Simulation summary

* bare amorphous Al2O3, reaction [C6H5N]H* + Ru(EtCp)2 → [C6H5N]Ru(EtCp)* + EtCpH (Ru(EtCp)2 = bis(ethylcyclopentadienyl)ruthenium) at a full inhibitor layer of aniline (bound by aniline → C6H6N* + H*; 2.7 per nm²), less one molecule per cell,, 1.11 nm² cell, gas at 10 Pa: transition-state theory on rev-vdW-DF2//r2SCAN+rVV10 (remark: not checked against measurements; crowded by its periodic images; one patch of a glass that a learned potential made; with estimated vibrations) Arrhenius activation energy at 250 °C, relative to the adsorbed state 3.59 eV, log10[k(250 °C)/s⁻¹] for the adsorbed precursor state reacting -20.9
* bare W(110), reaction Y(MeCp)3 → C18H20Y* + H* (by C-H scission; Y(MeCp)3 = tris(methylcyclopentadienyl)yttrium) at a full inhibitor layer of aniline (bound by aniline → C6H6N* + ½ H2; 2.7 per nm²), less one molecule per cell,, 1.48 nm² cell, gas at 10 Pa: transition-state theory on r2SCAN+rVV10 (remark: not checked against measurements; an unconfirmed saddle; with estimated vibrations) Arrhenius activation energy at 250 °C, relative to the adsorbed state 0.61 eV, log10 of the attempt frequency for reaction from the adsorbed state in s⁻¹ at 250 °C 13.1, log10[k(250 °C)/s⁻¹] for the adsorbed precursor state reacting 7.2, base-10 logarithm of the reverse rate coefficient in s⁻¹ at 250 °C 4.8, decadic logarithm of the reaction probability per incident molecule at 250 °C 0.0
* amorphous Si3N4 with 4.3 NH2 and 4.3 NH per nm², reaction [C8H17O3P]H* + MoO2Cl2 → [C8H17O3P]MoO2Cl* + HCl at a full inhibitor layer of octylphosphonic acid (bound by OctPO3H2 + NH2* → PC8H18O3* + NH3; 4.3 per nm²), less one molecule per cell,, 1.16 nm² cell, gas at 10 Pa: transition-state theory on r2SCAN+rVV10 (remark: not checked against measurements; an unconfirmed saddle; its edge-sharing tetrahedra may be unusually reactive; one patch of a glass that a learned potential made; the reference layer relaxed to a lower form; the slab has a lower form; with estimated vibrations) Arrhenius activation energy at 400 °C, relative to the adsorbed state 0.42 eV, log10[k(400 °C)/s⁻¹] for the adsorbed precursor state reacting 8.5, decadic logarithm of the reaction probability per incident molecule at 400 °C -4.9
* amorphous InGaZnO4 with 6.9 OH per nm², reaction Ru(dmbd)(CO)3 → Ru(dmbd)(CO)2* + CO (Ru(dmbd)(CO)3 = tricarbonyl(2,3-dimethylbutadiene)ruthenium), 1.16 nm² cell, gas at 10 Pa: transition-state theory on r2SCAN+rVV10 (remark: this method missed its lab check on sticking probabilities; one patch of a glass that a learned potential made; the slab has a lower form) Arrhenius activation energy at 250 °C, relative to the adsorbed state 1.46 eV, log10 of the attempt frequency for reaction from the adsorbed state in s⁻¹ at 250 °C 12.6, log10[k(250 °C)/s⁻¹] for the adsorbed precursor state reacting -1.4, base-10 logarithm of the reverse rate coefficient in s⁻¹ at 250 °C 7.4, decadic logarithm of the reaction probability per incident molecule at 250 °C -11.6
* wurtzite-structure (B4) CoO(0001) with 5.7 bridging OH per nm², standing in for the native oxide of cobalt, reaction O-H* + MoO2Cl2 → O-MoO2Cl* + HCl at a full inhibitor layer of butanethiol (bound by BuSH + OH* → C4H9S* + H2O; 5.7 per nm²), less one molecule per cell,, at a gas pressure of 10 Pa, in a 1.40 nm² simulation cell: transition-state theory on optB88-vdW//r2SCAN+rVV10 (remark: not checked against measurements; from a constrained structure, not a true saddle; its electronic state is in doubt; the top may be a constrained point on the way into the layer; this method nearly closes the oxide's gap; with estimated vibrations) Arrhenius activation energy at 400 °C, relative to the adsorbed state 0.22 eV, log10[k(400 °C)/s⁻¹] for the adsorbed precursor state reacting 10.6, decadic logarithm of the reaction probability per incident molecule at 400 °C -1.9
* bare Ru(0001), reaction Ru(acac)3 → C15H20O6Ru* + H* (by C-H scission; Ru(acac)3 = tris(acetylacetonato)ruthenium), 1.57 nm² cell, gas at 10 Pa: transition-state theory on rev-vdW-DF2//r2SCAN+rVV10 (remark: this method missed its lab check on sticking probabilities; crowded by its periodic images; the adsorbed molecule has a nearly broken bond) Arrhenius activation energy at 250 °C, relative to the adsorbed state 1.01 eV, log10[k(250 °C)/s⁻¹] for the adsorbed precursor state reacting 2.6
* pristine Pt(111), reaction Ru(tmm)(CO)3 → C7H5O3Ru* + H* (by C-H scission; Ru(tmm)(CO)3 = tricarbonyl(trimethylenemethane)ruthenium) at a full inhibitor layer of pyridine (bound by pyridine → C5H4N* + ½ H2; 4.2 per nm²), at a gas pressure of 10 Pa, in a 1.67 nm² simulation cell: transition-state theory on r2SCAN+rVV10 (remark: not checked against measurements; the inhibitors move aside, over an unknown barrier; with estimated vibrations) Arrhenius activation energy at 250 °C, relative to the adsorbed state 1.61 eV, log10 of the attempt frequency for reaction from the adsorbed state in s⁻¹ at 250 °C 11.8, log10[k(250 °C)/s⁻¹] for the adsorbed precursor state reacting -3.7, base-10 logarithm of the reverse rate coefficient in s⁻¹ at 250 °C 6.6, decadic logarithm of the reaction probability per incident molecule at 250 °C -17.5
* bare TiSi₂ (C54) (001), reaction MoCl5 → MoCl4* + Cl* at a full inhibitor layer of bis(dimethylamino)dimethylsilane (bound by SiMe2(NMe2)2 → SiC4H12N* + C2H6N*; 1.3 per nm²), at a gas pressure of 10 Pa, in a 1.57 nm² simulation cell: transition-state theory on rev-vdW-DF2//r2SCAN+rVV10 (remark: not checked against measurements; from a constrained structure, not a true saddle; the inhibitors move aside, over an unknown barrier; the slab has a lower form; with estimated vibrations) Arrhenius activation energy at 400 °C, relative to the adsorbed state 0.27 eV, log10[k(400 °C)/s⁻¹] for the adsorbed precursor state reacting 11.1, base-10 logarithm of the per-site forward rate in s⁻¹ at 400 °C, assuming no reverse reaction 4.1
* amorphous SiO₂ with 4.1 OH per 100 Å² of surface, reaction C4H7O2* + H2 → nPrCOOH + H* at a full inhibitor layer of butanoic acid (bound by nPrCOOH + OH* → C4H7O2* + H2O; 3.4 per nm²), at a gas pressure of 10 Pa, in a 1.45 nm² simulation cell: transition-state theory on HSE06-D3(BJ)//r2SCAN+rVV10 (remark: r2SCAN+rVV10 missed its lab check on layers' densities and losses; a lower path may exist; one patch of a glass that a learned potential made; the saddle covers only part of the step; the slab has a lower form) Arrhenius activation energy at 250 °C, relative to the adsorbed state 1.52 eV, log10[k(250 °C)/s⁻¹] for the adsorbed precursor state reacting -4.9, base-10 logarithm of the reverse rate coefficient in s⁻¹ at 250 °C 4.4, decadic logarithm of the reaction probability per incident molecule at 250 °C -17.3
* pristine cubic TaN(100), distorted, reaction Ru(EtCp)(NC4H4) → Ru(EtCp)* + NC4H4* (Ru(EtCp)(NC4H4) = (ethylcyclopentadienyl)(pyrrolyl)ruthenium), at a gas pressure of 10 Pa, in a 1.54 nm² simulation cell: transition-state theory on r2SCAN+rVV10 (remark: this method missed its lab check on sticking probabilities; a higher saddle may lie on the way; a structure isn't fully relaxed; the adsorbed molecule has a nearly broken bond; the ideal slab's distortion is peculiar to this cell) Arrhenius activation energy at 250 °C, relative to the adsorbed state 0.32 eV, log10 of the attempt frequency for reaction from the adsorbed state in s⁻¹ at 250 °C 12.9, log10[k(250 °C)/s⁻¹] for the adsorbed precursor state reacting 9.8, base-10 logarithm of the per-site forward rate in s⁻¹ at 250 °C, assuming no reverse reaction 4.2
* Ru(cymene)(chd)-dosed a-Ta₂O₅, 4.7 OH/nm², i.e. O-H* + Ru(cymene)(chd) → O-Ru(cymene)(chd·H)*, reaction Ru(cymene)(chd·H)* + H2 → RuH(cymene)* + chd·H2, at a gas pressure of 10 Pa, in a 1.27 nm² simulation cell: transition-state theory on HSE06-D3(BJ)//r2SCAN+rVV10 (remark: not checked against measurements; a higher saddle may lie on the way; a lower path may exist; one patch of a glass that a learned potential made; other bonds change too; the saddle may be that of another motion; the slab has a lower form) Arrhenius activation energy at 250 °C, relative to the adsorbed state 1.06 eV, log10[k(250 °C)/s⁻¹] for the adsorbed precursor state reacting 1.6, base-10 logarithm of the reverse rate coefficient in s⁻¹ at 250 °C 7.3, decadic logarithm of the reaction probability per incident molecule at 250 °C -11.3
* bare Cu(111), reaction Ru(EtCp)2 → C14H17Ru* + H* (by C-H scission; Ru(EtCp)2 = bis(ethylcyclopentadienyl)ruthenium) at a full inhibitor layer of (dimethylamino)dimethyl(octyl)silane (bound by SiMe2(nOct)(NMe2) → SiC12H28N* + ½ H2; 1.3 per nm²), 1.48 nm² cell, gas at 10 Pa: transition-state theory on optB88-vdW//r2SCAN+rVV10 (remark: not checked against measurements; an unconfirmed saddle; the inhibitors move aside, over an unknown barrier; with estimated vibrations) Arrhenius activation energy at 250 °C, relative to the adsorbed state 1.70 eV, log10[k(250 °C)/s⁻¹] for the adsorbed precursor state reacting -2.5, base-10 logarithm of the reverse rate coefficient in s⁻¹ at 250 °C 4.4, decadic logarithm of the reaction probability per incident molecule at 250 °C -12.5
* clean (111) face of CoSi₂ exposing a Si-Co-Si triple layer, reaction HfCl4 → HfCl3* + Cl* at a full inhibitor layer of (dimethylamino)trimethylsilane (bound by SiMe3(NMe2) → SiC5H14N* + H*; 2.7 per nm²), at a gas pressure of 10 Pa, in a 1.10 nm² simulation cell: transition-state theory on optB88-vdW//r2SCAN+rVV10 (remark: not checked against measurements; a surface atom is drawn up, over an unknown barrier; from a constrained structure, not a true saddle; the top may be a constrained point on the way into the layer; with estimated vibrations) Arrhenius activation energy at 250 °C, relative to the adsorbed state 1.74 eV, log10[k(250 °C)/s⁻¹] for the adsorbed precursor state reacting -4.7, base-10 logarithm of the reverse rate coefficient in s⁻¹ at 250 °C 3.5, base-10 logarithm of the per-site forward rate in s⁻¹ at 250 °C, assuming no reverse reaction -13.4
* pristine Mo(110), reaction Mo(cht)(CO)3 → Mo(cht)(CO)2* + CO* (Mo(cht)(CO)3 = tricarbonyl(cycloheptatriene)molybdenum) at a full inhibitor layer of aniline (bound by aniline → C6H6N* + ½ H2; 2.6 per nm²), at a gas pressure of 10 Pa, in a 1.54 nm² simulation cell: transition-state theory on r2SCAN+rVV10 (remark: not checked against measurements; from a constrained structure, not a true saddle; the top is only an upper limit; the top may be a constrained point on the way into the layer; with estimated vibrations) Arrhenius activation energy at 250 °C, relative to the adsorbed state 2.42 eV, log10[k(250 °C)/s⁻¹] for the adsorbed precursor state reacting -13.6, base-10 logarithm of the reverse rate coefficient in s⁻¹ at 250 °C -9.2, decadic logarithm of the reaction probability per incident molecule at 250 °C -25.5
* hydroxylated (0001) face of hexagonal La₂O₃ at an areal OH density of 10.0 nm⁻², reaction O-H* + Ru(EtCp)2 → O-Ru(EtCp)* + EtCpH (Ru(EtCp)2 = bis(ethylcyclopentadienyl)ruthenium), at a gas pressure of 10 Pa, in a 1.20 nm² simulation cell: transition-state theory on rev-vdW-DF2//r2SCAN+rVV10 (remark: this method missed its lab check on sticking probabilities; the slab has a lower form; the surface has many forms, and lower ones may exist) Arrhenius activation energy at 250 °C, relative to the adsorbed state 2.13 eV, log10[k(250 °C)/s⁻¹] for the adsorbed precursor state reacting -8.3, base-10 logarithm of the reverse rate coefficient in s⁻¹ at 250 °C 10.3, decadic logarithm of the reaction probability per incident molecule at 250 °C -19.3
* amorphous WO₃, OH coverage 4.1 nm⁻² (native WOx model), reaction C4H10O3P* + H2 → BuPO3H2 + H* at a full inhibitor layer of butylphosphonic acid (bound by BuPO3H2 + OH* → PC4H10O3* + H2O; 1.4 per nm²), at a gas pressure of 10 Pa, in a 1.46 nm² simulation cell: transition-state theory on rev-vdW-DF2//r2SCAN+rVV10 (remark: r2SCAN+rVV10 missed its lab check on layers' densities and losses; a lower path may exist; one patch of a glass that a learned potential made) Arrhenius activation energy at 250 °C, relative to the adsorbed state 2.14 eV, log10[k(250 °C)/s⁻¹] for the adsorbed precursor state reacting -10.1, base-10 logarithm of the reverse rate coefficient in s⁻¹ at 250 °C 6.7, decadic logarithm of the reaction probability per incident molecule at 250 °C -23.5
* pristine (100) surface of TiN, reaction Ru(tmm)(CO)3 → Ru(tmm)(CO)2* + CO* (Ru(tmm)(CO)3 = tricarbonyl(trimethylenemethane)ruthenium) at a full inhibitor layer of dichlorodimethylsilane (bound by SiMe2Cl2 → SiC2H6Cl* + Cl*; 1.7 per nm²), less one molecule per cell,, at a gas pressure of 10 Pa, in a 1.78 nm² simulation cell: transition-state theory on rev-vdW-DF2//r2SCAN+rVV10 (remark: not checked against measurements; from a constrained structure, not a true saddle; its electronic state is in doubt; with estimated vibrations) Arrhenius activation energy at 250 °C, relative to the adsorbed state 1.07 eV, log10[k(250 °C)/s⁻¹] for the adsorbed precursor state reacting 2.7, base-10 logarithm of the per-site forward rate in s⁻¹ at 250 °C, assuming no reverse reaction -3.6
* amorphous HfO₂ with 6.7 OH per 100 Å² of surface, reaction O-H* + LaCp3 → O-La(C5H5)2* + CpH (LaCp3 = tris(cyclopentadienyl)lanthanum) at a full inhibitor layer of butanethiol (bound by BuSH + OH* → C4H9S* + H2O; 3.3 per nm²), less one molecule per cell,, at a gas pressure of 10 Pa, in a 1.19 nm² simulation cell: transition-state theory on optB88-vdW//r2SCAN+rVV10 (remark: not checked against measurements; one patch of a glass that a learned potential made; with estimated vibrations) Arrhenius activation energy at 250 °C, relative to the adsorbed state 0.69 eV, log10[k(250 °C)/s⁻¹] for the adsorbed precursor state reacting 6.5, base-10 logarithm of the reverse rate coefficient in s⁻¹ at 250 °C 8.9, Arrhenius activation energy for product desorption into the gas phase at 250 °C 0.74 eV, log10 k in s⁻¹ for the product desorption step at 250 °C 9.2, decadic logarithm of the reaction probability per incident molecule at 250 °C 0.0
* Si₀.₅Ge₀.₅(100)(2×1) at 1 ML Cl coverage (one Cl on each dimer atom), reaction SiCl4 → SiCl3* + Cl* (opening one of the surface's Si-Ge bonds), at a gas pressure of 10 Pa, in a 1.22 nm² simulation cell: transition-state theory on r2SCAN+rVV10 (remark: this method missed its lab check on sticking probabilities; one random arrangement of the alloy) Arrhenius activation energy at 250 °C, relative to the adsorbed state 3.13 eV, log10 of the attempt frequency for reaction from the adsorbed state in s⁻¹ at 250 °C 12.2, log10[k(250 °C)/s⁻¹] for the adsorbed precursor state reacting -18.0, base-10 logarithm of the reverse rate coefficient in s⁻¹ at 250 °C -0.9, base-10 logarithm of the per-site forward rate in s⁻¹ at 250 °C, assuming no reverse reaction -27.7
* Si(100)-(2×1), with one OH and one H on each dimer, and every OH on the same side of the row, reaction Ru(tmm)(CO)3 → Ru(tmm)(CO)2* + CO (Ru(tmm)(CO)3 = tricarbonyl(trimethylenemethane)ruthenium) at a full inhibitor layer of (dimethylamino)trimethylsilane (bound by SiMe3(NMe2) + H* → SiC3H9* + C2H7N; 3.4 per nm²), 1.18 nm² cell, gas at 10 Pa: transition-state theory on rev-vdW-DF2//r2SCAN+rVV10 (remark: not checked against measurements; a surface atom is drawn up, over an unknown barrier; from a constrained structure, not a true saddle; its electronic state is in doubt; other bonds change too; with estimated vibrations) Arrhenius activation energy at 250 °C, relative to the adsorbed state 5.22 eV, log10[k(250 °C)/s⁻¹] for the adsorbed precursor state reacting -37.1, decadic logarithm of the reaction probability per incident molecule at 250 °C -52.4
* hydroxylated m-ZrO₂(1̄11), bridging OH coverage 4.5 nm⁻², reaction O-H* + Mo(cht)(CO)3 → O-Mo(CO)3(cht·H)* (Mo(cht)(CO)3 = tricarbonyl(cycloheptatriene)molybdenum), at a gas pressure of 10 Pa, in a 1.33 nm² simulation cell: transition-state theory on HSE06-D3(BJ)//r2SCAN+rVV10 (remark: r2SCAN+rVV10 missed its lab check on sticking probabilities; a lower, reacted state exists; includes a rearrangement of the surface) Arrhenius activation energy at 250 °C, relative to the adsorbed state 0.68 eV, log10[k(250 °C)/s⁻¹] for the adsorbed precursor state reacting 5.7, base-10 logarithm of the per-site forward rate in s⁻¹ at 250 °C, assuming no reverse reaction 2.0
* amorphous MoO₃ surface bearing 4.1 OH groups per square nanometer, a model of the native oxide on Mo metal, reaction C4H12NSi* + H2 → C4H13NSi + H* at a full inhibitor layer of bis(dimethylamino)dimethylsilane (bound by SiMe2(NMe2)2 + H* → SiC4H12N* + C2H7N; 2.0 per nm²), at a gas pressure of 10 Pa, in a 1.46 nm² simulation cell: transition-state theory on optB88-vdW//r2SCAN+rVV10 (remark: r2SCAN+rVV10 missed its lab check on layers' densities and losses; from a constrained structure, not a true saddle; one patch of a glass that a learned potential made; with estimated vibrations) Arrhenius activation energy at 250 °C, relative to the adsorbed state 1.83 eV, log10[k(250 °C)/s⁻¹] for the adsorbed precursor state reacting -5.5, decadic logarithm of the reaction probability per incident molecule at 250 °C -17.8